{"compound": "MoO3", "space_group": "Cmcm", "method": "r²SCAN + SOC", "electrical conductivity per relaxation time σ/τ of the undoped material at 900 K [×10¹⁸ per Ω m s]": 0.00026}
{"compound": "BaYAuTe2Se", "space_group": "Cmcm", "method": "HSE06 + SOC", "electrical conductivity per relaxation time σ/τ of the undoped material at 600 K [×10¹⁸ per Ω m s]": 3.3e-05, "electrical conductivity per relaxation time σ/τ of the undoped material at 900 K [×10¹⁸ per Ω m s]": 0.0028}